Calculated properties

* clean W(110) surface, reaction [C2H5S]* + Mo(CO)6 → [C2H5S]Mo(CO)5* + CO at a full inhibitor layer of ethanethiol (bound by EtSH → C2H5S* + ½ H2; 6.1 per nm²), less one molecule per cell,, supercell area 1.48 nm², p_gas = 10 Pa: transition-state theory on rev-vdW-DF2//r²SCAN+rVV10 (remark: not checked against measurements; an unconfirmed saddle; other bonds change too; with estimated vibrations) log10 of the rate constant of the reaction from the adsorbed state in s⁻¹ (250 °C) 4.0
* amorphous HfO2 surface with an OH density of 6.7 nm⁻², reaction O-H* + HfCp2Cl2 → O-Hf(C5H5)Cl2* + CpH (HfCp2Cl2 = dichlorobis(cyclopentadienyl)hafnium) at a full inhibitor layer of acetylacetone (enol) (bound by Hacac + OH* → C5H7O2* + H2O; 3.3 per nm²), supercell area 1.19 nm², p_gas = 10 Pa: transition-state theory on ωB97M-V//r²SCAN+rVV10 (remark: not checked against measurements; from a constrained structure, not a true saddle; one patch of a glass that a learned potential made; with estimated vibrations) log10 of the rate constant of the reaction from the adsorbed state in s⁻¹ (250 °C) -27.4
* clean Ru(0001) surface, reaction [C6H5N]H* + RuCp2 → [C6H5N]Ru(C5H5)* + CpH (RuCp2 = bis(cyclopentadienyl)ruthenium) at a full inhibitor layer of aniline (bound by aniline → C6H6N* + ½ H2; 1.9 per nm²), supercell area 1.57 nm², p_gas = 10 Pa: transition-state theory on optB88-vdW//r²SCAN+rVV10 (remark: not checked against measurements; with estimated vibrations) log10 of the rate constant of the reaction from the adsorbed state in s⁻¹ (250 °C) -10.1
* amorphous WO3 with 4.1 OH per nm² (a model of tungsten's native oxide), reaction O-[C3H9Si]* + HfCl4 → O-HfCl3* + [C3H9Si]Cl at a full inhibitor layer of (dimethylamino)trimethylsilane (bound by SiMe3(NMe2) + H* → SiC3H9* + C2H7N; 2.7 per nm²), 1.46 nm² cell, gas at 10 Pa: transition-state theory on HSE06-D3(BJ)//r²SCAN+rVV10 (remark: not checked against measurements; from a constrained structure, not a true saddle; one patch of a glass that a learned potential made; with estimated vibrations) log10 of the rate constant of the reaction from the adsorbed state in s⁻¹ (250 °C) -8.9
* amorphous SiO2 surface with an OH density of 4.1 nm⁻², reaction BuCCH → C6H10(HO)* (in which the surface's Si-O bond parts, with what it took from the surface in brackets; BuCCH = 1-hexyne), supercell area 1.45 nm², p_gas = 10 Pa: transition-state theory on HSE06-D3(BJ)//r²SCAN+rVV10 (remark: r2SCAN+rVV10 missed its lab check on sticking probabilities; one patch of a glass that a learned potential made; the slab has a lower form; with estimated vibrations) log10 of the rate constant of the reaction from the adsorbed state in s⁻¹ (250 °C) -11.5
* clean Mo(110) surface, reaction MoOCl4 → MoCl4* + O* at a full inhibitor layer of acetylacetone (enol) (bound by Hacac → C5H7O2* + ½ H2; 3.3 per nm²), supercell area 1.54 nm², p_gas = 10 Pa: transition-state theory on optB88-vdW//r²SCAN+rVV10 (remark: not checked against measurements; each molecule is taken to wait as the bound ion; from a constrained structure, not a true saddle; the adsorbed precursor is ionized, so this holds only at about one per cell; the inhibitors move aside, over an unknown barrier; with estimated vibrations) log10 of the rate constant of the reaction from the adsorbed state in s⁻¹ (400 °C) 0.8
* amorphous Si3N4 with 4.3 NH2 and 4.3 NH per nm², reaction N-H* + Hf(MeCp)2Me(OMe) → N-Hf(MeCp)2Me* + MeOH (Hf(MeCp)2Me(OMe) = methoxo(methyl)bis(methylcyclopentadienyl)hafnium) at a full inhibitor layer of acetylacetone (enol) (bound by Hacac + NH2* → C5H7O2* + NH3; 3.4 per nm²), 1.16 nm² cell, gas at 10 Pa: transition-state theory on HSE06-D3(BJ)//r²SCAN+rVV10 (remark: not checked against measurements; from a constrained structure, not a true saddle; its edge-sharing tetrahedra may be unusually reactive; one patch of a glass that a learned potential made; the slab has a lower form; with estimated vibrations) log10 of the rate constant of the reaction from the adsorbed state in s⁻¹ (250 °C) -73.7
* amorphous Al2O3 with 7.2 OH per nm², reaction Mo(C6H6)2 → Mo(C6H6)* + C6H6 at a full inhibitor layer of aniline (bound by aniline + OH* → C6H6N* + H2O; 4.5 per nm²), 1.11 nm² cell, gas at 10 Pa: transition-state theory on rev-vdW-DF2//r²SCAN+rVV10 (remark: not checked against measurements; a structure isn't fully relaxed; a surface atom is drawn up, over an unknown barrier; from a constrained structure, not a true saddle; one patch of a glass that a learned potential made; the slab has a lower form; with estimated vibrations) log10 of the rate constant of the reaction from the adsorbed state in s⁻¹ (250 °C) -77.8
* clean Cu(111) surface, reaction Hf(OtBu)4 → C16H35HfO4* + H* (by C-H scission; Hf(OtBu)4 = tetrakis(tert-butoxo)hafnium) at a full inhibitor layer of ethanol (bound by EtOH → C2H5O* + ½ H2; 4.7 per nm²), less one molecule per cell,, supercell area 1.48 nm², p_gas = 10 Pa: transition-state theory on optB88-vdW//r²SCAN+rVV10 (remark: not checked against measurements; the inhibitors move aside, over an unknown barrier; with estimated vibrations) log10 of the rate constant of the reaction from the adsorbed state in s⁻¹ (250 °C) -3.7
* bare TiN(100), reaction [C6H4N3]* + MoO2Cl2 → Cl* + [C6H4N3]MoO2Cl* at a full inhibitor layer of benzotriazole (bound by benzotriazole → C6H4N3* + ½ H2; 5.0 per nm²), less one molecule per cell,, 1.78 nm² cell, gas at 10 Pa: transition-state theory on optB88-vdW//r²SCAN+rVV10 (remark: not checked against measurements; an unconfirmed saddle; its electronic state is in doubt; with estimated vibrations) log10 of the rate constant of the reaction from the adsorbed state in s⁻¹ (400 °C) -1.8
* disordered RuO2 layer on Ru(0001), with 3.8 OH per nm² (a model of ruthenium's native oxide), reaction [C2H3O2]* + HfCl4 → Cl* + [C2H3O2]HfCl3* at a full inhibitor layer of acetic acid (bound by AcOH + OH* → C2H3O2* + H2O; 3.8 per nm²), less one molecule per cell,, 1.57 nm² cell, gas at 10 Pa: transition-state theory on rev-vdW-DF2//r²SCAN+rVV10 (remark: not checked against measurements; its electronic state is in doubt; one patch of a glass that a learned potential made; the reference layer relaxed to a lower form; with estimated vibrations) log10 of the rate constant of the reaction from the adsorbed state in s⁻¹ (250 °C) 7.4